alpha-MoB₂ (11-20) surface in P6/mmm, #191, 7.5 Å thick film by optB86b-vdW -> electronic density of states near the Fermi level (within about 0.2 eV) 0.682 states/eV per atom
In₃BiSb₂Te₉ in Cm, #8 by r²SCAN+D3(BJ) -> lattice constant a 20.72 Å, unit-cell edge length b 4.280 Å, lattice parameter c 14.08 Å, density 6.628 g cm⁻³, average nearest-neighbour interatomic distance 2.954 Å, conventional unit-cell parameter β 128.7 °
ScAu, (110) film, about 14 Å thick, with Ti for the outermost Sc by optB88-vdW -> electronic density of states near the Fermi level (within about 0.2 eV) 1.120 states/eV per atom, spin polarisation of the electronic states near the Fermi level 40.80 %, highest spin magnetic moment among all atomic sites 1.540 Bohr magnetons
Ba2HfO4 in I4/mmm, (001) surface, 20.0 Å film by PBE0@PBE -> calculated bandgap 4.78 eV
MnAl in Pm-3m, Re substituting for Mn, 1 in 16 by r2SCAN -> electronic density of states near the Fermi level (within about 0.4 eV) 0.503 states/eV per atom, spin polarisation of the electronic states near the Fermi level -38.08 %, total spin moment ms of the cell 49.01 Bohr magnetons, highest spin magnetic moment among all atomic sites 3.505 Bohr magnetons
Zn₃CoMg₂ in R-3m, #166 by BEEF-vdW -> electronic density of states near the Fermi level (within about 0.4 eV) 0.497 states/eV per atom
Ti5RuAlC3 in R3m, Si substituting for C (site 3 of 3), 1 in 12 by HSE06 -> electronic density of states near the Fermi level (within about 0.4 eV) 0.357 states/eV per atom
thortveitite-type Sc₂Ge₂O₇, Ga at the Ge position (Ga_Ge), sublattice concentration 1/6 by PBEsol -> lattice constant a 6.419 Å, unit-cell edge length b 8.809 Å, lattice parameter c 4.973 Å, avg. dopant–NN distance (4 neighbors) 1.832 Å, volumetric strain based on volume per atom 0.491 %
PtTiSi₂ (100) surface in Pmn2₁, #31, 4.0 Å thick film by r2SCAN -> electron work function 4.65 eV
PtIr₅Mo₂ in Amm2, #38 by optB88-vdW -> electronic density of states near the Fermi level (within about 0.4 eV) 0.769 states/eV per atom
K₂SiAs₂ in Ibam, #72, S at the As position (S_As), sublattice concentration 1/12 by PET-OMat-S (machine-learned potential) -> substitution energy E_sub -0.66 eV
Ni₃PtFe₃Mn (110) surface in P4mm, #99, 5.5 Å thick film by HSE06 -> net magnetic moment μ 2.11 Bohr magnetons per atom
CoPt3 in I4/mmm, (100) surface, 5.7 Å film by HSE06 -> calculated bandgap 0.00 eV
Hf2AlB6 in P6/mmm, (10-10) surface, 9.2 Å film by r2SCAN -> electronic density of states near the Fermi level (within about 0.2 eV) 0.335 states/eV per atom
MgCa₂Se₃ (100) surface in Immm, #71, 4.0 Å thick film by PET-OMat-S+D3(BJ) (machine-learned potential) -> surface energy γ 0.80 J/m2
rock-salt ZnO in Fm-3m, (110) surface, 4.5 Å film by PBEsol -> surface energy γ 1.77 J/m2
La₈Sb₅S₃ in R-3m, #166 by HSE06 -> electronic density of states near the Fermi level (within about 0.4 eV) 0.310 states/eV per atom, Hill-averaged shear modulus GH 37.38 GPa, VRH Young's modulus 93.83 GPa, elastic stiffness constant C11 110.4 GPa, elastic stiffness constant C12 34.11 GPa, elastic stiffness constant C13 47.59 GPa
Hf4CN2 in I-4m2 by rev-vdW-DF2 -> electronic density of states near the Fermi level (within about 0.4 eV) 0.486 states/eV per atom
NbTa₂ in I4/mmm, #139, neutral Nb-site vacancy (V_Nb), niobium-rich, 27 atoms/cell by SevenNet-l3i5 (machine-learned potential) -> defect formation energy 2.89 eV
VCuK₂Se₄ (100) surface in Fddd, #70, 4.2 Å thick film by r2SCAN -> net magnetic moment μ 0.25 Bohr magnetons per atom
Pb2CdSnTe4 in P4mm, Cl substituting for Te (next to 1 Cd, 1 Pb and 4 Sn), 1 in 16 by HSE06 -> substitution energy E_sub -0.29 eV
Pd₄Sc₃Mg₂ (0001) surface in P-3m1, #164, 8.7 Å thick film by PBEsol -> surface energy γ 1.06 J/m2
K2RuOsO2Cl8 in P-1 by LDA (remark: doubtful: it includes the strain energy of another functional's geometry) -> formation energy -1.39 eV atom⁻¹
ZrB12 in Fm-3m, (001) surface, 3.7 Å film by r²SCAN+SOC -> surface energy γ 3.85 J/m2
ordered In₀.₆Al₀.₄P₀.₈As₀.₂ (100) surface in C2, #5, 13.6 Å thick film by mTASK -> ionisation energy 4.46 eV
SrPt2InSb in P21/m, (010) surface, 9.0 Å film by r²SCAN+SOC -> surface energy γ 0.82 J/m2
ordered Hf₀.₅Zr₀.₂₅Ti₀.₂₅PtS₄ in C2/m, #12 by SOGGA11-X (remark: doubtful: it includes the strain energy of another functional's geometry) -> HfZrPt₂S₈–HfTiPt₂S₈ mixing energy (P2/m endmembers as reference) 0.026 meV per atom
In₂Pd (010) surface in Fddd, #70, 7.4 Å thick film by r2SCAN -> surface energy γ 0.80 J/m2
Fe₂CuInSe₄ in I-42m, #121 by r²SCAN+rVV10 -> highest spin magnetic moment among all atomic sites 3.335 Bohr magnetons
Sn₄PbHgTeSSe₄ in Cmmm, #65 by r²SCAN-L -> calculated bandgap 0.00 eV
Cu17In2 in R-3m, Ni substituting for Cu (14-fold site), 1 in 34 by r2SCAN -> substitution energy E_sub 0.07 eV
Sn₂HfSiO₈ in Immm, #71 by PBEsol -> θD from the mean sound velocity 542.6 K